DFT results

## F4FeSr (space group No. 15)
r2SCAN+U results
hole mass (at 2° from c): 16 m_e

## Ge2InNbO8 (space group No. 119)
r2SCAN meta-GGA results
hole mass (in the ab plane): 3.7 m_e
hole mass (along c): 2.5 m_e

## TmCuB5O10 (space group Ibam)
r2SCAN meta-GGA results
hole mass (along b): 4.3 m_e
hole mass (along a): 14 m_e
hole mass (along c): 18 m_e

## CsF3Na (space group No. 12)
r2SCAN meta-GGA results
hole mass (along b): 10 m_e
hole mass (along a): 12 m_e

## NaPaRbS3 (space group No. 11)
r2SCAN+rVV10 results
hole mass (along b): 6.0 m_e

## Mn(C4H4N2)2(SeCN)2 (space group No. 12)
r2SCAN+rVV10 results
hole mass (at 19° from the normal to the ab plane): 2.3 m_e

## CaI6KSb (space group No. 149)
r2SCAN+rVV10 results
hole mass (in the ab plane): 5.7 m_e
hole mass (along c): 2.3 m_e

## tetragonal NaNbO3 (space group No. 127)
r2SCAN meta-GGA results
hole mass (in the ab plane): 2.7 m_e
hole mass (along c): 1.1 m_e

## LaN3O3SrTa2 (space group No. 1)
r2SCAN meta-GGA results
hole mass (at 8° from [111]): 0.77 m_e
hole mass (at 10° from [11−1]): 1.6 m_e
hole mass (along [1−10]): 17 m_e

## Ag2GdTbTe4 (space group No. 35)
r2SCAN+rVV10 results
hole mass (along c): 0.36 m_e
hole mass (along a): 0.51 m_e
hole mass (along b): 0.52 m_e

## CaHfO6Y2 (space group No. 146)
r2SCAN meta-GGA results
hole mass (in the ab plane): 6.2 m_e
hole mass (along c): 7.2 m_e

## KO7V3 (space group No. 12)
r2SCAN+U results
hole mass (along b): 2.3 m_e
hole mass (along a): 35 m_e

## GaAlN2 (space group I-42d)
r2SCAN meta-GGA results
hole mass (in the ab plane): 1.2 m_e
hole mass (along c): 1.2 m_e

## O9P4 (space group No. 167)
r2SCAN+rVV10 results
hole mass (in the ab plane): 4.8 m_e
hole mass (along c): 2.6 m_e

## Ba3OP3Ta (space group No. 62)
r2SCAN+rVV10 results
hole mass (along c): 0.59 m_e
hole mass (along a): 1.0 m_e
hole mass (along b): 3.2 m_e

## CoCrS3 (space group No. 11)
r2SCAN meta-GGA results
hole mass (at 8° from c): 0.90 m_e
hole mass (along b): 1.4 m_e
hole mass (at 8° from the normal to the bc plane): 2.1 m_e

## AgCrZrS4 (space group Imma)
r2SCAN meta-GGA results
hole mass (along a): 0.91 m_e
hole mass (along c): 1.0 m_e
hole mass (along b): 1.1 m_e

## KLiMnS2 (space group No. 119)
r2SCAN meta-GGA results
hole mass (in the ab plane): 1.4 m_e
hole mass (along c): 0.85 m_e

## C2H6ClN5 (space group No. 19)
r2SCAN+rVV10 results
hole mass (along b): 3.3 m_e
hole mass (along a): 12 m_e
hole mass (along c): 16 m_e

## C4H11N9O8 (space group No. 2)
r2SCAN+rVV10 results
hole mass (at 11° from [1−10]): 3.6 m_e
hole mass (at 28° from a): 11 m_e

## Cl4GaNa (space group No. 19)
r2SCAN+rVV10 results
hole mass (along a): 8.9 m_e
hole mass (along c): 8.9 m_e
hole mass (along b): 11 m_e

## Mn4B2S6O25 (space group P-3)
r2SCAN+U results
hole mass (in the ab plane): 33 m_e
hole mass (along c): 12 m_e

## Cd2MgO3 (space group No. 164)
r2SCAN meta-GGA results
hole mass (in the ab plane): 1.6 m_e
hole mass (along c): 0.82 m_e

## Ag5Br6Na (space group No. 12)
r2SCAN+rVV10 results
hole mass (at 5° from c): 0.83 m_e
hole mass (at 5° from the normal to the bc plane): 1.0 m_e
hole mass (along b): 1.5 m_e